Calculated properties

When an O atom (neighbours Ga at 2.02 Å (which has 5 O), Zn at 2.05 Å (4 O), In at 2.14 Å (6 O), Zn at 2.15 Å (5 O); 2.64 Å from the defect) at interstitial H (charge 0; as H on metal; nearest metals Zn at 1.8 Å, Ga at 2.2 Å, In at 3.2 Å, In at 3.3 Å and Ga at 3.3 Å) in amorphous phase of In-Ga-Zn-O with 1:2:1 cation stoichiometry is calculated with DFT (r2SCAN) (remark: a learned potential made the glass; the structure isn't a minimum in HSE06; this form is never the stable one in HSE06), the net s spin on the atom (in its PAW sphere) is 0.002 electrons and the net p spin on the atom (in its PAW sphere) is 0.059 electrons. When a periodically ordered alloy containing 1 Sn_Al per 8 Al lattice sites in AlN [P6₃mc] (wurtzite phase, neutral Al₇SnN₈ cell with P3m1 symmetry, sheared on the (10-10) plane in the [-12-10] direction, all other stresses relaxed to zero) is calculated with HSE06 on r²SCAN geometries (remark: not checked against measurements; earlier instabilities weren't tested), the ideal shear strength (estimated at r2SCAN's peak strain) is 17.4 GPa. When a freestanding (111) thin film (t = 1.11 nm) of Ir [Fm-3m] (5 layers of atoms, upper face decorated with ordered nitrogen adatoms (7.8 nm⁻²), J ∥ [1-21], T = 300 K) is calculated with PBEsol + non-self-consistent spin-orbit coupling on rescaled r²SCAN geometries (remark: not checked against measurements), the ballistic conductance per width (Fermi level shifted by -0.2 eV) is 19.1 G₀/nm, the ballistic conductance per width (Fermi level shifted by -0.1 eV) is 19.5 G₀/nm, the ballistic conductance per width (Fermi level shifted by +0.1 eV) is 18.5 G₀/nm and the ballistic conductance per width (Fermi level shifted by +0.2 eV) is 17.8 G₀/nm. We ran ωB97M-V/SMD//B3LYP-D4 on the second intermediate in the aqueous cleavage of the Si-Ge bond of Si(GeH3)(OH)2-GeH3 (a cluster model of SiGe) by water (helped by NH3) (3 further explicit waters, etchant at 1 mol/L, associative path; at this point: with the bond broken and a new group on the center) and found that its intrinsic atomic orbital charge on the central Si is 1.55 e and its intrinsic atomic orbital charge on the leaving Ge is -0.38 e. We ran DFT (r2SCAN) on Hf₀.₅Zr₀.₅O₂ (polar orthorhombic Pca2₁) doped with Cd on 6.25% of the cation sublattice and charge-balanced by vacancies on 3.12% of O sites (no applied stress, one SQS realization with cell contents Hf₁₅Zr₁₅Cd₂O₆₂) (remark: not checked against measurements) and found that its Hill bulk modulus is 204 GPa and its Hill shear modulus is 97 GPa. We ran rev-vdW-DF2//r²SCAN+rVV10 on the etch step (*O)3SiF + HF(g) + MeOH(g) → (*O)2SiF2 + *OH + CH3OH(g) (HF breaking the Si-O back bond, with MeOH as the proton's relay) on α-cristobalite SiO₂(101) surface with 4.9 single silanols/nm² (in-plane cell area of 1.63 nm²) (remark: r2SCAN+rVV10 missed its lab check on barriers) and found that its activation barrier (from the adsorbed state) is 1.51 eV, its transition-state energy (relative to the separated reactants) is 0.08 eV and its reverse barrier (from the adsorbed products) is 0.44 eV. We ran DFT (r2SCAN) on an O atom (bonded to 3 Ga and 1 Zn at 1.92 to 2.16 Å) in amorphous phase of In-Ga-Zn-O with 1:3:2 cation stoichiometry (defect-free quenched configuration #5) (remark: such values missed their lab check; a learned potential made the glass) and found that its quadrupole coupling C_Q of ¹⁷O is 2.90 MHz and its field-gradient asymmetry η is 0.26. We ran HSE06 ΔSCF on an N atom (bonded to 1 H at 1.01 Å and 2 Si at 1.69 to 1.76 Å; 1.1 Å into the amorphous Si3N4 from the interface) in a stack of Si3N4 on Si(111) (remark: atoms' shifts narrowly missed their lab check; one small model of the interface) and found that its core-level N 1s binding-energy shift (relative to the mean line inside the amorphous Si3N4) is 0.16 eV. When Ru dissolved in Zr [P6₃/mmc] is calculated with DFT (r2SCAN) (remark: this method missed its lab check), the equilibrium activation energy of diffusion as an interstitial, from its most stable site is 0.81 eV. We ran r²SCAN+rVV10 on rescaled r²SCAN geometries on the bound F–vacancy pair, with the vacancy on the Ru site, in AlRu [Pm-3m] (F adjacent to 2 Al and 2 Ru) (remark: not checked against measurements) and found that its binding energy of interstitial F to the vacancy (positive if they attract, without zero-point energy) is 3.08 eV and its binding energy of interstitial F to the vacancy (positive if they attract, with zero-point energy from r2SCAN) is 3.11 eV. When one He atom on free-standing monolayer h-BN with a six-atom hole (one ring) whose 6 rim atoms each carry one H is calculated with transition-state theory on r²SCAN+rVV10 (remark: not checked against measurements; rough, by a factor of ten or more; no tunnelling), the log10 of the rate of crossing the barrier through the sheet in s⁻¹ (per opening, from the gas at 1 bar, 25 °C) is -1.7, the log10 of the prefactor for crossing the barrier through the sheet in s⁻¹ (per opening, from the gas at 1 bar, 25 °C) is 6.6, the log10 of the rate of crossing the barrier through the sheet in s⁻¹ (per opening, from the gas at 1 bar, 400 °C) is 3.2 and the log10 of the prefactor for crossing the barrier through the sheet in s⁻¹ (per opening, from the gas at 1 bar, 400 °C) is 6.9. When the conversion of adsorbed CH₃C(CH₂)C(CH₂)(CH₃)O and adsorbed oxygen into adsorbed CH₃C(CH)C(CH₂)(CH₃)O and adsorbed OH on Ru(0001) is calculated with harmonic transition-state theory on RPBE//rev-vdW-DF2, the log10 of the forward rate constant in s⁻¹ (200 °C, per site at unit coverages) is -2.1, the log10 of the forward rate constant in s⁻¹ (300 °C, per site at unit coverages) is 0.6, the log10 of the forward rate constant in s⁻¹ (400 °C, per site at unit coverages) is 2.5 and the log10 of the backward rate constant in s⁻¹ (300 °C, per site at unit coverages) is 4.4.